Crystal & Space group & Theory & Result \\
\hline
AlZnY & P6$_3$/mmc & r²SCAN & percent change of axes for 1 percent of volume (a) 0.22; percent change of axes for 1 percent of volume (c) 0.56 \\
ordered Sr$_{0.5}$Ca$_{0.5}$Te & R$\bar{3}$m & r2SCAN+rVV10 & percent change of axes for 1 percent of volume (a) 0.34; percent change of axes for 1 percent of volume (c) 0.32 \\
Al$_3$Ni$_2$Y & P6/mmm & r²SCAN & percent change of axes for 1 percent of volume (a) 0.36; percent change of axes for 1 percent of volume (c) 0.29 \\
Ti2ZnC & P63/mmc & r²SCAN & percent change of axes for 1 percent of volume (a) 0.29; percent change of axes for 1 percent of volume (c) 0.42 \\
AuSbO$_3$ & C2/m & r²SCAN & percent change of axes for 1 percent of volume (a) 0.32; percent change of axes for 1 percent of volume (b) 0.37; percent change of axes for 1 percent of volume (c) 0.47 \\
EuGe$_3$ & P6$_3$/mmc & r²SCAN & percent change of axes for 1 percent of volume (a) 0.31; percent change of axes for 1 percent of volume (c) 0.38 \\
V$_2$LuO$_6$ & P$\bar{1}$ & r2SCAN+U & percent change of axes for 1 percent of volume (a) 0.41; percent change of axes for 1 percent of volume (b) 0.46; percent change of axes for 1 percent of volume (c) 0.18 \\
samarium manganite (SmMnO$_3$) & Pnma & r2SCAN+U & percent change of axes for 1 percent of volume (a) 0.56; percent change of axes for 1 percent of volume (b) 0.14; percent change of axes for 1 percent of volume (c) 0.30 \\
strontium zinc niobate (Sr$_3$ZnNb$_2$O$_9$) & P$\bar{3}$m1 & r²SCAN & percent change of axes for 1 percent of volume (a) 0.34; percent change of axes for 1 percent of volume (c) 0.33 \\
Cr$_3$Cu$_2$GeS$_8$ & R$\bar{3}$m & r²SCAN & percent change of axes for 1 percent of volume (a) 0.35; percent change of axes for 1 percent of volume (c) 0.30 \\
Y$_3$Ge$_4$ & Cmcm & r²SCAN & percent change of axes for 1 percent of volume (a) 0.35; percent change of axes for 1 percent of volume (b) 0.28; percent change of axes for 1 percent of volume (c) 0.36 \\
Hf$_3$GeO$_8$ & I$\bar{4}$2m & r²SCAN & percent change of axes for 1 percent of volume (a) 0.27; percent change of axes for 1 percent of volume (c) 0.45 \\